First-principles data

1. Ni7AsP2 (space group I4/mmm, No. 139): r²SCAN Ni 3d projected DOS at the Fermi level (states/eV per Ni atom) 0.78, As 4s projected DOS at the Fermi level (states/eV per As atom) 0.11, As 4p projected DOS at the Fermi level (states/eV per As atom) 0.38, P 3p projected DOS at the Fermi level (states/eV per P atom) 0.39
2. VMo2Te6 (space group C2/m, No. 12): r²SCAN+rVV10 Bader partial charge averaged over V sites 1.11 e, Bader partial charge averaged over Mo sites 0.65 e, Bader partial charge averaged over Te sites -0.40 e
3. La2RhZn7 (space group P-4m2, No. 115): r²SCAN volume per atom 19 Å³ per atom
4. Zr4AuZn3 (space group Pmm2, No. 25): r²SCAN enthalpy of formation -0.3 eV/atom
5. La2CeBr6 (space group C2/m, No. 12): r²SCAN+rVV10 m*e (∥ layers) 0.84 m₀, electron DOS mass mde 1.9 m₀, electron effective density of states (Nc) at 300 K 6.8e+19 cm⁻³, energy separation to the next conduction band of the same spin 0.22 eV, E_CBM(opposite spin) − E_CBM 0.26 eV, effective hole mass 8.5 m₀
6. Ni16GeP5 (space group P-1): r²SCAN enthalpy of formation -0.4 eV/atom
7. TaNbO2N2 (space group C2/m): r²SCAN avg. Bader vol. (Ta) 9.6 Å3, avg. Bader vol. (Nb) 10.1 Å3, avg. Bader vol. (O) 15.2 Å3, avg. Bader vol. (N) 14.9 Å3
8. Ca8Pd3Ag2 (space group Cmmm, No. 65): r²SCAN electric field gradient (EFG) Vzz at silver nuclei -2.89 ×10²¹ V/m², (Vxx − Vyy)/Vzz at the Ag site 0.01
9. Mg6CoVO8 (space group P4/mmm, No. 123): r²SCAN+U largest on-site spin moment (sphere-integrated) 2.56 μB
10. AgBr3 (space group R-3m, No. 166): r²SCAN+rVV10 shifted to the HSE06 gap calculated offset of the absorption onset above the band gap 0.63 eV, direct-transition absorption onset at α = 10 × 10⁴ cm⁻¹ 2.49 eV, absorption coefficient at 589 nm from direct transitions 2.6 per μm, η_max of an ideal 0.5 μm thick solar cell (direct transitions only) 19.6 %
11. MgHg2Se3 (space group Imm2, No. 44): r²SCAN+rVV10 band gap pressure coefficient 42.1 meV/GPa, calculated slope of Eg versus the natural logarithm of volume -2.19 eV, calculated volume deformation potential of the minimum direct band gap -2.19 eV, modulus of hydrostatic compression 52.0 GPa
12. Ac3Al2VO9 (space group P-3m1): r²SCAN+U distance to the convex hull 3 meV atom⁻¹, ρ_calc 8.68 g/cm^3, formation energy with SOC -3.536 eV/atom